Relaxed structures from a DFT study of W on Si's site at the Si core of the basal 90° Shockley partial in SiC (P63mc)

They can include metastable forms and reference structures, such as a clean host or a free molecule. Learned potentials proposed many of the starting structures, and made any amorphous part.

The defect in the dipole's cell (C448Si447W, net moment 2 μB), relaxed in r2SCAN:
896
Lattice="19.5304 -20.1947 -1.4829 17.7455 20.1947 1.5496 0 0 12.3107" pbc="T T T"
C 7.013 -2.98 -0.084
Si 5.335 -2.254 -0.102
C 19.107 -17.97 -0.025
Si 20.904 -17.346 -0.029
C 20.986 -15.451 -0.006
C 15.694 -15.422 -0.002
Si 17.467 -14.8 0
Si 22.778 -14.827 -0.002
C 17.502 -12.907 0.018
C 22.816 -12.922 0.023
Si 15.739 -12.274 0.02
Si 21.043 -12.286 0.022
Si 26.39 -12.315 0.045
C 10.429 -10.416 0.026
C 15.737 -10.396 0.036
C 21.053 -10.391 0.039
Si 13.964 -9.779 0.036
Si 19.273 -9.76 0.041
Si 24.62 -9.747 0.047
C 8.649 -7.952 0.006
Si 10.421 -7.357 0.038
C 31.815 -5.322 0.031
Si 6.936 -4.854 -0.032
Si 28.184 -4.578 0.042
C 33.735 -2.812 0.003
C 28.18 -2.575 0.024
Si 31.964 -2.154 -0.004
C 26.4 -10.397 0.05
C 13.942 -7.9 0.052
C 19.251 -7.863 0.058
C 24.617 -7.829 0.059
C 29.974 -7.826 0.051
Si 15.697 -7.259 0.06
Si 21.023 -7.23 0.062
Si 26.401 -7.177 0.061
C 10.413 -5.508 0.062
C 15.645 -5.375 0.082
C 20.968 -5.339 0.079
C 26.387 -5.252 0.071
Si 12.139 -4.819 0.083
Si 17.392 -4.728 0.085
Si 22.737 -4.692 0.083
C 12.084 -2.934 0.13
C 17.277 -2.835 0.106
C 22.619 -2.799 0.105
Si 15.481 -2.219 0.119
Si 20.791 -2.186 0.104
Si 26.21 -2.069 0.105
C 15.254 -0.334 0.145
C 20.569 -0.303 0.119
Si 18.766 0.322 0.116
Si 24.021 0.372 0.146
Si 10.321 -2.408 0.155
C 25.791 -0.226 0.209
Si 13.427 0.278 0.194
C 9.898 -0.575 0.452
C 8.31 -0.559 1.101
C 4.439 -2.876 1.449
Si 7.891 -2.392 1.442
C 2.934 -0.319 1.417
Si 4.761 0.292 1.368
C 4.94 2.183 1.432
Si 6.78 2.767 1.439
Si 18.252 -17.332 1.519
C 23.659 -15.471 1.533
C 18.333 -15.44 1.535
Si 14.837 -14.774 1.54
Si 20.114 -14.812 1.537
Si 7.768 -7.351 1.538
C 7.78 -5.495 1.521
C 31.015 -2.776 1.549
Si 2.716 -2.215 1.454
Si 34.673 -2.187 1.537
C 34.886 -0.292 1.507
Si 36.689 0.333 1.511
Si 31.458 0.39 1.496
C 31.595 2.278 1.528
Si 33.369 2.886 1.532
C 6.822 4.676 1.494
Si 10.43 10.437 1.543
C 15.801 12.309 1.532
C 21.101 12.282 1.534
Si 17.586 12.93 1.529
Si 22.872 12.886 1.535
Si 12.244 12.971 1.529
C 17.646 14.824 1.509
C 22.91 14.763 1.512
Si 14.101 15.483 1.509
Si 19.437 15.451 1.503
C 19.557 17.348 1.473
Si 17.813 17.995 1.477
C 14.859 -12.892 1.556
C 20.153 -12.913 1.557
C 25.49 -12.946 1.577
Si 13.093 -12.27 1.558
Si 18.385 -12.282 1.56
Si 23.714 -12.295 1.567
C 13.089 -10.405 1.571
C 18.39 -10.394 1.576
C 23.726 -10.389 1.582
Si 11.314 -9.807 1.568
Si 16.614 -9.764 1.578
Si 21.943 -9.754 1.582
Si 27.292 -9.748 1.592
C 11.303 -7.945 1.577
C 16.589 -7.875 1.596
C 21.929 -7.851 1.597
C 27.297 -7.819 1.597
Si 13.054 -7.298 1.593
Si 18.352 -7.243 1.6
Si 23.708 -7.209 1.601
Si 29.081 -7.173 1.59
C 13.019 -5.425 1.618
C 18.295 -5.355 1.619
C 23.667 -5.31 1.616
C 29.096 -5.236 1.582
Si 9.543 -4.918 1.602
Si 14.752 -4.753 1.626
Si 20.054 -4.714 1.622
Si 30.934 -4.671 1.571
Si 25.447 -4.644 1.619
C 19.933 -2.821 1.641
C 25.353 -2.747 1.645
Si 18.125 -2.202 1.645
Si 23.486 -2.154 1.646
Si 29.222 -2.089 1.576
C 29.709 -0.269 1.566
C 10.51 2.084 1.647
C 15.937 2.201 1.644
C 21.247 2.229 1.631
C 26.426 2.393 1.623
Si 12.304 2.768 1.644
Si 17.7 2.837 1.631
Si 22.985 2.876 1.627
Si 28.151 3.028 1.559
C 12.237 4.672 1.602
C 17.614 4.726 1.605
C 22.921 4.76 1.601
C 28.181 4.875 1.56
Si 8.628 5.287 1.56
Si 14.021 5.331 1.6
Si 19.379 5.364 1.599
Si 24.665 5.428 1.59
Si 29.951 5.454 1.554
C 8.637 7.219 1.554
C 13.992 7.239 1.576
C 19.339 7.257 1.579
C 24.644 7.299 1.576
C 29.956 7.322 1.567
Si 12.205 7.863 1.568
Si 17.559 7.879 1.575
Si 22.87 7.893 1.576
Si 28.18 7.92 1.568
C 12.207 9.777 1.55
C 17.551 9.77 1.556
C 22.857 9.765 1.561
Si 15.777 10.406 1.551
Si 21.09 10.396 1.555
Si 26.398 10.379 1.566
C 9.558 -3.088 1.666
C 14.651 -2.86 1.656
Si 12.868 -2.261 1.678
C 17.917 -0.317 1.658
C 23.213 -0.278 1.684
Si 16.105 0.308 1.675
Si 21.415 0.338 1.66
Si 26.669 0.537 1.729
C 12.577 -0.378 1.76
Si 10.706 0.185 1.891
Si 7.493 0.206 2.748
C 5.621 -0.36 2.878
Si 20.906 -17.345 3.05
Si 6.936 -4.853 3.046
C 7.013 -2.98 2.994
Si 5.335 -2.254 2.976
C 32.279 -0.267 3.032
Si 2.077 0.321 2.966
Si 28.861 0.55 2.965
C 7.686 2.104 2.968
C 2.244 2.213 2.988
Si 4.058 2.826 2.98
Si 5.932 5.332 3.035
C 14.978 14.839 3.05
C 20.291 14.807 3.047
Si 22.072 15.421 3.042
Si 16.781 15.464 3.045
C 16.898 17.362 3.021
C 19.109 -17.97 3.055
C 20.987 -15.451 3.072
C 15.693 -15.423 3.075
Si 17.466 -14.801 3.077
Si 22.779 -14.827 3.076
C 17.502 -12.907 3.095
C 22.817 -12.921 3.101
Si 15.738 -12.275 3.098
Si 21.044 -12.286 3.1
Si 26.39 -12.315 3.123
C 10.429 -10.414 3.104
C 15.737 -10.396 3.113
C 21.053 -10.391 3.117
C 26.4 -10.397 3.128
Si 13.964 -9.779 3.114
Si 19.273 -9.76 3.119
Si 24.62 -9.748 3.125
C 8.648 -7.952 3.083
C 13.942 -7.9 3.13
C 19.251 -7.863 3.136
C 24.616 -7.831 3.137
C 29.975 -7.827 3.13
Si 10.421 -7.357 3.116
Si 15.697 -7.259 3.138
Si 21.023 -7.231 3.139
Si 26.4 -7.179 3.139
C 10.413 -5.508 3.139
C 26.385 -5.259 3.149
C 31.818 -5.323 3.113
Si 28.181 -4.584 3.125
C 33.747 -2.816 3.084
C 28.172 -2.617 3.108
Si 31.982 -2.154 3.077
Si 34.061 0.348 3.053
C 34.215 2.24 3.067
C 29.013 2.405 3.075
Si 9.545 2.692 3.138
Si 30.773 2.948 3.072
C 9.529 4.626 3.117
C 14.935 4.709 3.144
C 20.275 4.737 3.142
C 25.546 4.831 3.131
C 30.817 4.82 3.088
Si 11.321 5.296 3.131
Si 16.709 5.353 3.139
Si 22.03 5.381 3.136
Si 27.299 5.472 3.102
C 11.311 7.22 3.109
C 16.671 7.251 3.117
C 21.996 7.267 3.117
C 27.294 7.331 3.106
Si 9.532 7.865 3.094
Si 14.885 7.872 3.112
Si 20.22 7.883 3.114
Si 25.519 7.913 3.112
C 9.538 9.788 3.082
C 14.883 9.771 3.093
C 20.208 9.767 3.097
C 25.511 9.773 3.105
Si 13.106 10.415 3.087
Si 18.439 10.403 3.091
Si 23.738 10.385 3.097
C 13.128 12.327 3.071
C 18.459 12.299 3.071
C 23.74 12.259 3.079
Si 14.922 12.943 3.068
Si 20.235 12.917 3.069
C 15.644 -5.375 3.16
C 20.969 -5.339 3.156
Si 12.139 -4.819 3.161
Si 17.392 -4.728 3.162
Si 22.738 -4.692 3.16
C 12.084 -2.935 3.207
C 17.276 -2.836 3.183
C 22.621 -2.799 3.181
Si 10.321 -2.408 3.233
Si 15.481 -2.219 3.196
Si 20.793 -2.187 3.181
Si 26.231 -2.072 3.182
C 15.253 -0.334 3.223
C 20.574 -0.305 3.196
Si 18.768 0.322 3.194
Si 24.067 0.369 3.22
C 13.245 2.17 3.196
C 18.604 2.215 3.173
C 23.867 2.259 3.169
Si 15.019 2.817 3.178
Si 20.356 2.851 3.166
Si 25.569 2.966 3.159
C 25.883 -0.216 3.279
Si 13.427 0.278 3.272
C 9.897 -0.575 3.529
C 8.31 -0.559 4.179
Si 4.761 0.292 4.446
C 4.439 -2.876 4.527
Si 7.891 -2.392 4.52
Si 2.716 -2.215 4.533
C 2.933 -0.319 4.496
C 29.671 -0.199 4.485
C 4.94 2.183 4.51
Si 6.78 2.767 4.517
C 18.011 19.891 4.532
Si 18.249 -17.332 4.596
C 23.659 -15.472 4.611
C 18.331 -15.441 4.613
Si 14.835 -14.776 4.616
Si 20.113 -14.812 4.614
C 14.858 -12.894 4.633
C 20.153 -12.913 4.635
Si 13.092 -12.271 4.635
Si 18.385 -12.283 4.637
Si 23.714 -12.295 4.645
C 13.089 -10.405 4.649
Si 11.314 -9.807 4.646
Si 7.767 -7.351 4.616
C 7.78 -5.495 4.599
Si 30.929 -4.664 4.648
C 31.009 -2.763 4.624
Si 34.678 -2.187 4.617
Si 29.22 -2.051 4.611
C 34.897 -0.293 4.594
Si 36.694 0.333 4.594
Si 31.442 0.384 4.554
C 31.595 2.275 4.601
Si 33.367 2.883 4.608
Si 28.163 3.031 4.623
C 6.822 4.676 4.572
C 28.179 4.877 4.631
Si 8.628 5.287 4.638
Si 29.949 5.454 4.629
C 8.637 7.219 4.632
C 29.955 7.323 4.644
Si 12.205 7.863 4.646
Si 28.18 7.923 4.646
C 12.208 9.777 4.628
C 17.551 9.77 4.634
C 22.856 9.766 4.639
Si 10.431 10.437 4.621
Si 15.777 10.406 4.629
Si 21.089 10.396 4.632
Si 26.397 10.38 4.644
C 15.801 12.308 4.61
C 21.1 12.283 4.612
Si 17.586 12.93 4.607
Si 22.872 12.886 4.613
Si 12.245 12.97 4.609
C 17.646 14.823 4.587
C 22.909 14.763 4.59
Si 14.105 15.481 4.588
Si 19.437 15.451 4.581
C 19.557 17.348 4.551
Si 17.815 17.995 4.555
C 25.49 -12.946 4.654
C 18.39 -10.394 4.654
C 23.726 -10.39 4.659
Si 16.614 -9.765 4.656
Si 21.943 -9.755 4.66
Si 27.292 -9.748 4.67
C 11.303 -7.945 4.656
C 16.589 -7.875 4.673
C 21.929 -7.851 4.675
C 27.297 -7.82 4.675
Si 13.054 -7.298 4.671
Si 18.352 -7.243 4.678
Si 23.707 -7.209 4.679
Si 29.082 -7.174 4.669
C 13.019 -5.425 4.696
C 18.295 -5.356 4.697
C 23.666 -5.31 4.694
C 29.097 -5.241 4.66
Si 9.543 -4.918 4.679
Si 14.752 -4.753 4.703
Si 20.053 -4.714 4.699
Si 25.446 -4.644 4.695
C 9.558 -3.088 4.743
C 14.651 -2.86 4.733
C 19.932 -2.822 4.717
C 25.354 -2.743 4.719
Si 18.124 -2.202 4.722
Si 23.49 -2.155 4.721
C 17.917 -0.317 4.734
Si 21.424 0.338 4.732
C 10.51 2.084 4.725
C 15.937 2.201 4.721
C 21.248 2.229 4.707
C 26.43 2.393 4.7
Si 12.304 2.768 4.722
Si 17.7 2.837 4.708
Si 22.986 2.874 4.703
C 12.237 4.672 4.679
C 17.614 4.726 4.682
C 22.921 4.76 4.678
Si 14.021 5.331 4.677
Si 19.379 5.364 4.676
Si 24.663 5.431 4.667
C 13.992 7.239 4.654
C 19.339 7.257 4.656
C 24.642 7.301 4.654
Si 17.559 7.879 4.653
Si 22.869 7.894 4.653
Si 12.868 -2.261 4.756
C 12.577 -0.378 4.838
C 23.233 -0.278 4.753
Si 16.105 0.308 4.752
Si 26.65 0.545 4.884
Si 10.705 0.185 4.968
Si 7.494 0.206 5.826
Si 28.837 0.553 5.932
C 5.621 -0.36 5.956
Si 2.077 0.321 6.045
C 7.686 2.104 6.046
C 19.106 -17.97 6.132
Si 20.904 -17.346 6.128
C 20.986 -15.452 6.149
Si 6.936 -4.854 6.123
C 7.013 -2.98 6.072
Si 5.335 -2.254 6.054
C 32.26 -0.266 6.101
Si 34.049 0.348 6.127
C 2.244 2.212 6.066
C 34.211 2.239 6.144
C 29.007 2.402 6.139
Si 4.058 2.826 6.058
Si 30.768 2.945 6.142
Si 5.932 5.332 6.112
C 18.458 12.299 6.149
Si 14.922 12.942 6.147
Si 20.235 12.917 6.147
C 14.98 14.838 6.13
C 20.291 14.807 6.125
Si 22.072 15.421 6.12
Si 16.782 15.463 6.123
C 16.902 17.361 6.101
C 15.69 -15.425 6.152
Si 17.464 -14.802 6.154
Si 22.778 -14.827 6.154
C 17.5 -12.908 6.173
C 22.816 -12.922 6.178
Si 15.737 -12.276 6.175
Si 21.043 -12.287 6.178
Si 26.39 -12.315 6.2
C 10.429 -10.416 6.182
C 15.737 -10.397 6.191
C 21.053 -10.391 6.195
C 26.4 -10.397 6.205
Si 13.963 -9.779 6.192
Si 19.273 -9.76 6.196
Si 24.62 -9.748 6.202
C 8.648 -7.952 6.161
C 13.942 -7.901 6.208
C 19.251 -7.864 6.213
C 24.616 -7.831 6.215
C 29.975 -7.828 6.208
Si 10.421 -7.357 6.194
Si 15.697 -7.259 6.215
Si 21.022 -7.231 6.217
Si 26.4 -7.178 6.216
C 10.413 -5.508 6.217
C 15.644 -5.376 6.238
C 20.968 -5.34 6.234
C 26.384 -5.257 6.225
C 31.816 -5.319 6.19
Si 12.139 -4.819 6.239
Si 17.392 -4.728 6.24
Si 22.737 -4.693 6.236
Si 28.18 -4.578 6.194
C 33.742 -2.814 6.16
C 28.171 -2.606 6.165
Si 31.976 -2.151 6.152
C 18.603 2.215 6.249
C 23.863 2.26 6.248
Si 9.545 2.692 6.216
Si 20.355 2.851 6.242
Si 25.566 2.97 6.234
C 9.529 4.626 6.195
C 14.935 4.709 6.222
C 20.275 4.737 6.219
C 25.544 4.833 6.207
C 30.814 4.818 6.162
Si 11.321 5.296 6.209
Si 16.71 5.352 6.216
Si 22.03 5.381 6.213
Si 27.298 5.47 6.176
C 11.311 7.219 6.187
C 16.672 7.251 6.195
C 21.996 7.267 6.195
C 27.294 7.329 6.183
Si 9.532 7.864 6.171
Si 14.885 7.871 6.19
Si 20.22 7.883 6.192
Si 25.519 7.913 6.19
C 9.538 9.787 6.16
C 14.883 9.771 6.171
C 20.208 9.767 6.174
C 25.511 9.774 6.183
Si 13.106 10.414 6.165
Si 18.439 10.403 6.169
Si 23.738 10.386 6.175
C 13.129 12.326 6.151
C 23.74 12.259 6.157
C 12.084 -2.935 6.285
C 17.276 -2.836 6.26
C 22.619 -2.799 6.255
Si 10.321 -2.408 6.311
Si 15.481 -2.219 6.274
Si 20.792 -2.187 6.256
Si 26.223 -2.073 6.262
C 15.253 -0.334 6.3
C 20.575 -0.304 6.267
Si 13.427 0.278 6.349
Si 18.768 0.322 6.268
Si 24.046 0.369 6.309
C 13.245 2.17 6.273
Si 15.019 2.817 6.255
C 25.841 -0.219 6.387
C 9.897 -0.575 6.607
C 8.31 -0.559 7.256
C 29.624 -0.197 7.483
Si 4.762 0.292 7.524
C 4.439 -2.877 7.605
Si 7.891 -2.392 7.597
Si 2.716 -2.215 7.611
C 2.934 -0.319 7.574
Si 31.409 0.385 7.613
C 4.94 2.183 7.588
Si 6.78 2.767 7.595
C 6.822 4.676 7.65
C 19.558 17.348 7.63
Si 17.815 17.995 7.634
C 18.012 19.891 7.614
Si 18.246 -17.333 7.673
C 23.659 -15.472 7.689
C 18.33 -15.442 7.69
Si 14.832 -14.778 7.693
Si 20.112 -14.812 7.692
C 14.857 -12.895 7.711
C 20.153 -12.913 7.712
C 25.489 -12.946 7.732
Si 13.091 -12.273 7.713
Si 18.384 -12.283 7.714
Si 23.714 -12.295 7.723
C 13.088 -10.407 7.727
C 18.389 -10.394 7.732
C 23.726 -10.39 7.737
Si 11.314 -9.808 7.724
Si 16.614 -9.765 7.733
Si 21.943 -9.755 7.737
Si 27.292 -9.748 7.747
C 11.303 -7.946 7.733
Si 7.768 -7.351 7.694
Si 13.054 -7.298 7.748
Si 29.08 -7.173 7.744
C 7.781 -5.496 7.677
C 29.093 -5.24 7.733
Si 30.925 -4.661 7.725
C 30.999 -2.759 7.7
Si 34.672 -2.186 7.694
Si 29.206 -2.051 7.665
C 34.882 -0.292 7.672
Si 36.687 0.333 7.672
C 31.586 2.274 7.674
Si 33.361 2.881 7.683
Si 28.159 3.025 7.689
C 28.177 4.871 7.705
Si 8.628 5.287 7.716
Si 24.662 5.432 7.744
Si 29.947 5.451 7.705
C 8.637 7.219 7.71
C 13.992 7.239 7.732
C 19.339 7.257 7.734
C 24.642 7.302 7.731
C 29.955 7.32 7.721
Si 12.205 7.863 7.724
Si 17.559 7.879 7.73
Si 22.869 7.894 7.731
Si 28.18 7.92 7.724
C 12.208 9.776 7.706
C 17.551 9.77 7.711
C 22.856 9.766 7.716
Si 10.431 10.436 7.699
Si 15.777 10.406 7.707
Si 21.089 10.396 7.71
Si 26.398 10.379 7.721
C 15.801 12.308 7.689
C 21.1 12.283 7.69
Si 17.586 12.93 7.685
Si 22.872 12.886 7.691
Si 12.244 12.972 7.687
C 17.647 14.823 7.666
C 22.91 14.763 7.668
Si 14.103 15.483 7.665
Si 19.437 15.451 7.659
C 16.589 -7.875 7.751
C 21.928 -7.851 7.753
C 27.297 -7.82 7.752
Si 18.352 -7.243 7.755
Si 23.706 -7.21 7.756
C 13.019 -5.425 7.774
C 18.295 -5.355 7.774
C 23.663 -5.312 7.771
Si 9.543 -4.918 7.757
Si 14.752 -4.753 7.781
Si 20.053 -4.714 7.777
Si 25.442 -4.647 7.771
C 9.558 -3.088 7.821
C 14.652 -2.86 7.811
C 19.933 -2.821 7.794
C 25.344 -2.75 7.794
Si 12.868 -2.261 7.833
Si 18.125 -2.202 7.799
Si 23.48 -2.156 7.798
C 17.918 -0.317 7.81
C 23.204 -0.28 7.831
Si 16.105 0.308 7.828
Si 21.41 0.338 7.809
C 10.51 2.084 7.803
C 15.936 2.201 7.798
C 21.243 2.229 7.784
C 26.421 2.393 7.774
Si 12.304 2.768 7.8
Si 17.699 2.837 7.785
Si 22.981 2.877 7.78
C 12.237 4.672 7.757
C 17.614 4.726 7.759
C 22.919 4.761 7.755
Si 14.021 5.331 7.755
Si 19.379 5.364 7.754
C 12.577 -0.378 7.915
Si 10.706 0.185 8.046
Si 26.598 0.542 7.976
Si 7.494 0.206 8.904
Si 28.792 0.543 8.948
C 5.622 -0.361 9.034
C 7.013 -2.98 9.149
Si 5.335 -2.254 9.132
Si 2.076 0.32 9.122
C 7.687 2.104 9.124
C 2.243 2.212 9.144
Si 4.058 2.826 9.135
C 19.104 -17.97 9.209
Si 20.903 -17.346 9.204
C 20.985 -15.452 9.227
C 15.691 -15.423 9.23
Si 17.465 -14.801 9.232
Si 22.778 -14.827 9.232
C 8.649 -7.953 9.239
Si 6.936 -4.854 9.201
C 33.733 -2.809 9.237
C 28.151 -2.617 9.228
Si 31.962 -2.149 9.229
C 32.219 -0.259 9.179
Si 34.03 0.35 9.205
C 34.204 2.24 9.221
C 29 2.386 9.207
Si 30.759 2.941 9.214
C 30.811 4.814 9.239
Si 5.932 5.332 9.19
Si 9.532 7.865 9.249
C 9.538 9.788 9.238
C 14.883 9.771 9.248
Si 13.106 10.415 9.243
Si 18.439 10.403 9.247
C 13.128 12.327 9.228
C 18.459 12.298 9.227
C 23.74 12.258 9.235
Si 14.921 12.943 9.224
Si 20.235 12.917 9.225
C 14.978 14.84 9.207
C 20.291 14.806 9.203
Si 22.072 15.421 9.198
Si 16.781 15.464 9.201
C 16.898 17.362 9.179
C 17.501 -12.908 9.25
C 22.816 -12.922 9.256
Si 15.738 -12.275 9.252
Si 21.043 -12.287 9.255
Si 26.39 -12.315 9.278
C 10.429 -10.418 9.26
C 15.737 -10.396 9.268
C 21.053 -10.391 9.272
C 26.4 -10.397 9.283
Si 13.964 -9.779 9.269
Si 19.273 -9.76 9.274
Si 24.619 -9.749 9.28
C 13.942 -7.901 9.285
C 19.251 -7.864 9.291
C 24.615 -7.832 9.292
C 29.974 -7.825 9.285
Si 10.421 -7.358 9.271
Si 15.697 -7.259 9.293
Si 21.022 -7.231 9.295
Si 26.397 -7.181 9.293
C 10.413 -5.509 9.295
C 15.645 -5.375 9.315
C 20.968 -5.339 9.312
C 26.379 -5.262 9.302
C 31.813 -5.318 9.266
Si 12.139 -4.819 9.316
Si 17.392 -4.727 9.318
Si 22.737 -4.693 9.315
Si 28.172 -4.584 9.264
C 17.277 -2.835 9.338
C 22.618 -2.8 9.335
Si 20.79 -2.186 9.335
Si 26.207 -2.077 9.334
C 20.566 -0.304 9.347
Si 18.764 0.322 9.347
C 18.602 2.215 9.327
C 23.855 2.26 9.323
Si 9.546 2.692 9.294
Si 15.019 2.817 9.333
Si 20.353 2.851 9.32
Si 25.557 2.972 9.309
C 9.529 4.626 9.273
C 14.935 4.709 9.299
C 20.274 4.737 9.297
C 25.543 4.834 9.284
Si 11.321 5.296 9.286
Si 16.71 5.352 9.294
Si 22.029 5.381 9.291
Si 27.3 5.461 9.255
C 11.311 7.219 9.264
C 16.672 7.251 9.272
C 21.996 7.267 9.273
C 27.296 7.323 9.262
Si 14.885 7.871 9.268
Si 20.22 7.883 9.27
Si 25.52 7.91 9.268
C 20.208 9.767 9.252
C 25.512 9.771 9.261
Si 23.738 10.384 9.253
C 12.084 -2.934 9.363
Si 10.321 -2.408 9.388
Si 15.481 -2.219 9.351
C 15.254 -0.334 9.378
Si 13.427 0.278 9.427
Si 24.018 0.368 9.383
C 13.245 2.17 9.351
C 25.794 -0.228 9.454
C 9.898 -0.575 9.685
C 8.311 -0.559 10.334
C 29.57 -0.238 10.477
Si 4.762 0.292 10.601
C 4.439 -2.877 10.683
Si 7.891 -2.392 10.675
Si 2.716 -2.214 10.688
Si 29.189 -2.084 10.72
C 2.934 -0.319 10.651
C 34.879 -0.292 10.743
Si 36.685 0.333 10.746
Si 31.392 0.408 10.711
C 4.94 2.183 10.665
Si 6.78 2.767 10.672
C 6.822 4.676 10.727
C 17.646 14.824 10.743
C 22.91 14.762 10.745
Si 14.1 15.485 10.742
Si 19.437 15.451 10.737
C 19.557 17.348 10.707
Si 17.813 17.995 10.711
C 18.01 19.891 10.69
Si 18.247 -17.333 10.75
C 23.659 -15.472 10.766
C 18.33 -15.441 10.768
Si 14.839 -14.772 10.773
Si 20.112 -14.812 10.769
C 14.86 -12.891 10.789
C 20.153 -12.913 10.79
C 25.489 -12.946 10.81
Si 13.092 -12.273 10.79
Si 18.385 -12.282 10.792
Si 23.714 -12.295 10.8
C 13.089 -10.406 10.804
C 18.39 -10.394 10.809
C 23.726 -10.39 10.815
Si 11.314 -9.807 10.801
Si 16.614 -9.764 10.811
Si 21.943 -9.755 10.815
Si 27.292 -9.748 10.825
C 11.303 -7.946 10.811
C 16.589 -7.875 10.829
C 21.928 -7.851 10.831
C 27.296 -7.819 10.83
Si 7.768 -7.352 10.771
Si 13.054 -7.298 10.826
Si 18.352 -7.243 10.833
Si 23.707 -7.21 10.834
Si 29.079 -7.172 10.823
C 7.781 -5.496 10.754
C 23.665 -5.311 10.849
C 29.091 -5.233 10.811
Si 9.543 -4.918 10.835
Si 30.925 -4.663 10.802
Si 25.444 -4.647 10.85
C 30.993 -2.76 10.776
Si 34.669 -2.186 10.77
C 31.582 2.285 10.753
C 26.416 2.383 10.841
Si 33.361 2.885 10.76
Si 28.15 2.995 10.766
C 12.237 4.672 10.835
C 17.614 4.726 10.837
C 22.919 4.761 10.834
C 28.181 4.853 10.786
Si 8.628 5.287 10.793
Si 14.021 5.331 10.833
Si 19.379 5.364 10.832
Si 24.663 5.429 10.824
Si 29.948 5.446 10.784
C 8.637 7.219 10.787
C 13.992 7.239 10.809
C 19.339 7.257 10.812
C 24.643 7.3 10.81
C 29.954 7.316 10.799
Si 12.205 7.863 10.801
Si 17.559 7.879 10.808
Si 22.869 7.893 10.809
Si 28.18 7.919 10.801
C 12.207 9.777 10.784
C 17.551 9.77 10.789
C 22.857 9.765 10.794
Si 10.43 10.437 10.777
Si 15.777 10.406 10.784
Si 21.09 10.396 10.788
Si 26.398 10.379 10.799
C 15.801 12.309 10.766
C 21.101 12.282 10.768
Si 17.586 12.931 10.763
Si 22.873 12.886 10.768
Si 12.243 12.973 10.764
C 13.019 -5.425 10.851
C 18.295 -5.355 10.852
Si 14.753 -4.752 10.859
Si 20.054 -4.713 10.855
C 9.559 -3.088 10.899
C 14.652 -2.86 10.889
C 19.933 -2.821 10.873
C 25.347 -2.749 10.875
Si 12.868 -2.261 10.911
Si 18.124 -2.201 10.878
Si 23.479 -2.154 10.878
C 17.917 -0.316 10.89
C 23.193 -0.279 10.912
Si 16.105 0.308 10.907
Si 21.404 0.338 10.889
C 10.51 2.084 10.88
C 15.936 2.201 10.877
C 21.243 2.23 10.863
Si 12.304 2.768 10.877
Si 17.699 2.837 10.864
Si 22.981 2.877 10.859
C 12.577 -0.378 10.993
Si 26.585 0.513 11.01
Si 10.706 0.185 11.123
Si 7.494 0.206 11.981
C 5.622 -0.361 12.111
Si 2.076 0.32 12.198
W 28.84 0.417 12.207
C 7.687 2.104 12.201
C 2.243 2.212 12.22
Si 4.058 2.826 12.213
C 32.231 -0.264 12.25
Si 34.037 0.349 12.277
C 34.205 2.24 12.297
C 29.013 2.425 12.318
Si 30.781 2.954 12.304
C 30.819 4.824 12.322
Si 5.932 5.332 12.268
Si 27.302 5.46 12.333
C 11.311 7.22 12.342
C 27.296 7.322 12.338
Si 9.532 7.865 12.327
Si 14.885 7.871 12.345
Si 20.22 7.882 12.348
Si 25.521 7.91 12.345
C 9.538 9.788 12.316
C 14.883 9.771 12.326
C 20.208 9.767 12.33
C 25.512 9.771 12.339
Si 13.106 10.415 12.32
Si 18.439 10.403 12.325
Si 23.739 10.384 12.331
C 13.128 12.327 12.304
C 18.459 12.298 12.305
C 23.74 12.258 12.312
Si 14.921 12.943 12.301
Si 20.236 12.917 12.302
C 14.977 14.841 12.283
C 20.291 14.806 12.28
Si 22.072 15.421 12.276
Si 16.78 15.465 12.278
C 16.896 17.363 12.255
C 13.245 2.17 12.429
C 18.602 2.215 12.406
C 23.859 2.261 12.402
Si 9.546 2.692 12.371
Si 15.019 2.817 12.411
Si 20.354 2.851 12.4
Si 25.568 2.962 12.388
C 9.529 4.626 12.35
C 14.935 4.709 12.377
C 20.275 4.737 12.375
C 25.546 4.827 12.362
Si 11.321 5.296 12.364
Si 16.71 5.352 12.372
Si 22.03 5.381 12.37
C 16.671 7.251 12.35
C 21.996 7.267 12.351
C 18.01 19.891 13.764
